Computed values

Formula, System, Method, Remark, r(O-C) [angstrom], Vertical position with respect to the top non-H surface atom prior to adsorption [angstrom]
(0001) surface of β-Si3N4 with NH2 and NH coverages of 6.0 and 6.0 nm⁻², "O atom (in C8H8O2Ru; bonded to C; one of 2 alike) of the adsorbed product of the step Ru(chd)(CO)3 → Ru(chd)(CO)2* + CO (chd = 1,3-cyclohexadiene), coverage 0.67 per nm²", r2SCAN+rVV10, the product may have lower forms, 1.16, 2.5